Computed values

A slab model of the (001) surface of Co-Ni-Al compound CoNi2Al2 (slab thickness of about 7 Å, surface indexed in the ordered cell) was studied in TASK, where its calculated band gap equals 0.00 eV. Within SOGGA, mercury thallium fluoride (HgTlF6) (P-1, triclinic) is found to have a calculated band gap of 0.00 eV. Within DFT-PBEsol, magnesium mercury zinc telluride (MgHg3ZnTe5) (R3m, rhombohedral) is found to have a calculated band gap of 0.00 eV. Within DFT (r2SCAN), the (001) face of calcium nickel germanide (CaNi4Ge6) (I-42m, tetragonal) (t_film = 8.7 Å) is found to have a calculated band gap of 0.00 eV. Within HSE06@PBE, a sheet of In3Ga3Se4Te2 (Cm) (2 layers) is found to have a calculated band gap of 1.67 eV. A (110) film of SnAu (about 15 Å thick) was studied in DFT (r2SCAN), where its calculated band gap equals 0.00 eV. Rb2In2As2O (C2/m) was studied in hybrid DFT (HSE06), where its calculated band gap equals 1.55 eV. Within WC, the (100) face of Au-Ag-In compound AuAg2In (I-4m2, tetragonal) (t_film = 6.3 Å) is found to have a calculated band gap of 0.00 eV. Within WC, LaNiAu2 (Cmcm) is found to have a calculated band gap of 0.00 eV. The (010) face of V-W compound V9W (P21/m, monoclinic) (t_film = 6.3 Å) was studied in DFT-PBEsol, where its calculated band gap equals 0.00 eV. CsIBr2(11-20) (R-3m, rhombohedral) (t_film = 12.8 Å) was studied in rev-vdW-DF2, where its calculated band gap equals 1.81 eV. Within DFT-PBEsol, the (0001) surface of Ag2CuAl2 (R-3m) (10.7 Å film) is found to have a calculated band gap of 0.00 eV.